At the r²SCAN level, LiZn<sub>3</sub> [No. 194] shows a density of states within about 0.2 eV of the Fermi level of 0.245 states/eV per atom. At the GGA-PBE level, the (010) surface plane of MoW [No. 65] (film thickness 18.0 Å) shows a density of states within about 0.2 eV of the Fermi level of 0.661 states/eV per atom. According to GGA-PBEsol, Co<sub>4</sub>Fe<sub>2</sub>Ni [No. 12] has a density of states within about 0.2 eV of the Fermi level of 1.003 states/eV per atom, a spin polarisation near the Fermi level of -62.27 % and a largest spin moment on one atom of 2.501 μB. According to GGA-PBEsol, the (11-20) surface plane of Cu<sub>2</sub>La [No. 191] (film thickness 4.3 Å) has a density of states within about 0.2 eV of the Fermi level of 1.013 states/eV per atom. At the GGA-PBEsol level, the (001) surface of Ni2Cu3 [C2/m] (11.8 Å film) shows a density of states within about 0.2 eV of the Fermi level of 1.097 states/eV per atom. At the GGA-PBEsol level, the (11-20) surface plane of Al<sub>2</sub>NP [No. 166] (film thickness 9.4 Å) shows a density of states within about 0.2 eV of the Fermi level of 0.128 states/eV per atom. At the PBE+D3(BJ) level, Se<sub>2</sub>Te<sub>2</sub>TiZr [No. 6] shows a density of states within about 0.2 eV of the Fermi level of 0.316 states/eV per atom. At the r²SCAN level, the (10-10) surface plane of C<sub>3</sub>Hf<sub>2</sub>Ta [No. 164] (film thickness 11.1 Å) shows a density of states within about 0.2 eV of the Fermi level of 0.277 states/eV per atom. At the GGA-PBE level, a sheet of MoReS2Te2 [Cm] (2 layers) shows a density of states within about 0.2 eV of the Fermi level of 0.428 states/eV per atom. According to AM05, the (010) surface plane of Ge<sub>3</sub>PbSi<sub>2</sub> [No. 44] (film thickness 12.2 Å) has a density of states within about 0.2 eV of the Fermi level of 0.200 states/eV per atom. According to LDA, the (101) surface plane of dihafnium silicide [No. 140] (film thickness 10.0 Å) has a density of states within about 0.2 eV of the Fermi level of 0.653 states/eV per atom. At the GGA-PBEsol level, the (110) surface plane of gallium antimonide [No. 123] (film thickness 11.6 Å) shows a density of states within about 0.2 eV of the Fermi level of 0.455 states/eV per atom.